First-principles data

* Al2 Cu1 Ni1 Ru1(100) slab [I4mm, No. 107], 4.4 Å film: DFT-PBEsol density of electronic states g(E) within roughly 0.2 eV on either side of the Fermi level 0.811 states/eV per atom
* Ge1 La1 Pd2 Sb1(110) slab [P4/nmm, No. 129], 6.7 Å film: DFT-PBEsol density of electronic states g(E) within roughly 0.2 eV on either side of the Fermi level 0.797 states/eV per atom
* Ge2 Nb2 Ni1(100) slab [C2/m, No. 12], 8.6 Å film: r2SCAN+rVV10 density of electronic states g(E) within roughly 0.2 eV on either side of the Fermi level 0.567 states/eV per atom
* Mo2 Ti1 [I4/mmm, No. 139]: OFR2 density of electronic states g(E) within roughly 0.2 eV on either side of the Fermi level 0.817 states/eV per atom, average band velocity magnitude at E$_F$ 4.666 10⁵ m/s